Computed values

PbBrI, two-dimensional crystal / r²SCAN (remark: doubtful) / CBM depth below vacuum 3.64 eV
Au₃Cu₅Sn₈ (Pm, no. 6), under uniaxial strain of +3% in the [001] direction, other dimensions fixed / GGA-PBEsol / mean nearest-neighbour (NN) spacing 2.655 Å / minimum first-shell distance around Au 2.643 Å / maximum first-shell Au–neighbour separation r_max 2.919 Å
antiperovskite Ca₃PbO, under 1 GPa / rSCAN / polycrystalline shear modulus in the Voigt-Reuss-Hill approximation 48.32 GPa / Hill-averaged Young's modulus 114.6 GPa / c11 115.1 GPa / c12 33.73 GPa / c44 54.18 GPa / Poisson's ratio from the Hill-averaged bulk and shear moduli 0.186
LaVSe2Te2 (P-6m2) / PBE+D3(BJ) / density 6.130 g/cm3 / mean nearest-neighbour (NN) spacing 2.861 Å / unit-cell edge length a 4.010 Å / c lattice constant 11.73 Å / avg. NN distance at the La site (6 neighbors) 2.960 Å
Ge4SSe7 (P3m1) / rev-vdW-DF2 / cell volume per atom 22.6 Å^3/atom
tetragonal YOCl (P4/nmm, no. 129), sheared by +3.38% between the [001] and [100] axes / GGA-PBE / total (electronic + ionic) dielectric constant 20.0
ordered Hf₀.₅Zr₀.₅O₂ (Cmmm, no. 65), (001) biaxial strain, ε = -1.5% / GGA-PBEsol / maximum first-shell Hf–neighbour separation r_max 2.080 Å / out-of-plane strain ε⊥ for the (001) orientation 1.022 %
BaPbTeSe (R3m, no. 160), [0001] axis strained uniaxially by -0.5% / GGA-PBE / cell volume per atom 36.5 Å^3/atom
Zn₃Sn₅O₈ (P4mm, no. 99) / PBE+D3(BJ) / cell volume per atom 17.0 Å^3/atom
ordered Ta₀.₂₅Nb₀.₇₅P (C2, no. 5), [100] axis strained uniaxially by -1.5% / r2SCAN+rVV10 / energy difference ΔE with respect to the unstrained lattice 4.550 meV atom⁻¹ / uniaxial stress (tension positive) -6.181 GPa
LaPb₂TaO₆ (C2/m, no. 12) / GGA-PBE / cell volume per atom 15.9 Å^3/atom
Cu₄CoPtNi₂ (P4/mmm, no. 123) / GGA-PBEsol / cell volume per atom 11.5 Å^3/atom
PdPtTe4O10 (P-1) / rVV10 (remark: without LO-TO splitting) / top zone-centre optical mode 708 cm-1
Ba₂PbGeF₁₂ (C2/m, no. 12), [010] axis strained uniaxially by -1.5% / HSE06@PBE / theoretical band-gap energy 5.53 eV
α-NaAlO₂ / r²SCAN (remark: doubtful) / directionally averaged hole effective mass (harmonic mean) 2.274 mₑ
InHF2 (P4/mmm), +1.5% biaxial strain in the (001) plane / GGA-PBE / total (electronic + ionic) dielectric constant 12.3
NbWO5 (Amm2), +2.4% biaxial strain in the (001) plane, other dimensions held / GGA-PBEsol / electronic density of states near the Fermi level (within about 0.2 eV) 0.476 states/eV per atom / energy difference ΔE with respect to the unstrained lattice 25.98 meV atom⁻¹ / avg. in-plane stress (+ = tension) 12.80 GPa
Pt₄Au₃ (R3m, no. 160) / PET-OMat-S (machine-learned potential) / polycrystalline shear modulus in the Voigt-Reuss-Hill approximation 31.23 GPa / Hill-averaged Young's modulus 88.80 GPa / c11 256.4 GPa / c12 165.9 GPa / c13 151.8 GPa / c33 248.9 GPa
BAl₂As₂Sb (Cm, no. 8) / GGA-PBEsol / formation energy from the elements 0.02 eV per atom
Ge₂Nb₃C₃Sn₂ (R3m, no. 160) / LDA / density 6.736 g/cm3 / mean nearest-neighbour (NN) spacing 2.243 Å / unit-cell edge length a 3.313 Å / c lattice constant 54.26 Å / mean first-shell distance ⟨R⟩ for the Nb site 2.059 Å
YSc₂Ga₃N₆ (P3m1, no. 156), under 9 GPa / r²SCAN / theoretical band-gap energy 1.11 eV
VO2 (Pmc21), +4.5% biaxial strain in the (001) plane / GGA-PBE (remark: not the ground state) / unit-cell edge length a 3.121 Å / cell parameter along the b axis 4.464 Å / c lattice constant 9.754 Å / density 4.054 g/cm3 / mean nearest-neighbour (NN) spacing 1.845 Å / minimum first-shell distance around V 1.790 Å [measured: unstrained VO2 (P21/c): density = 4.65 g/cm³ (specific gravity)]
GaBNP (Pmn2₁, no. 31) / GGA-PBEsol / formation energy from the elements -0.48 eV per atom
Co2NiSn2S2 (C2/m), +2% uniaxial strain along [001], other dimensions held / GGA-PBEsol / theoretical band-gap energy 0.00 eV
HfO₂ (I4₁/amd, no. 141) / GGA-PBEsol / ΔE relative to the rutile structure 332.0 meV atom⁻¹
Ti₇NiSi₈ (Pm, no. 6), (001) biaxial strain, ε = +2.4% / r²SCAN / electronic density of states near the Fermi level (within about 0.4 eV) 0.585 states/eV per atom / energy difference ΔE with respect to the unstrained lattice 11.31 meV atom⁻¹ / avg. in-plane stress (+ = tension) 5.030 GPa
GeSb₂Te₄, two-dimensional crystal, +1% uniaxial strain along the shortest lattice vector / PET-OMat-S (machine-learned potential) / energy difference ΔE with respect to the unstrained lattice 0.405 meV atom⁻¹ / uniaxial stress (tension positive) 0.550 N/m
La₂ScAlO₆ (I4/m, no. 87), (001) biaxial strain, ε = +0.8% / GGA-PBEsol / out-of-plane strain ε⊥ for the (001) orientation -0.497 %
TiWTaC₃ (C2/c, no. 15) / GGA-PBEsol / density 12.00 g/cm3 / mean nearest-neighbour (NN) spacing 2.162 Å / unit-cell edge length a 5.330 Å / cell parameter along the b axis 9.258 Å / c lattice constant 5.339 Å / lattice parameter β (conventional cell) 109.5 degrees
ordered Ge₁.₅Si₁.₅N₄ (R3, no. 146) / LDA (remark: doubtful) / directionally averaged hole effective mass (harmonic mean) 1.446 mₑ
ZrGeO4 (I-4m2) / SevenNet-0 (machine-learned potential) / formation energy from the elements -2.39 eV per atom
NiZn₅O₆ (P3m1, no. 156), (0001) biaxial strain, ε = +2% / CHGNet 0.3.0 (machine-learned potential) / cell volume per atom 12.6 Å^3/atom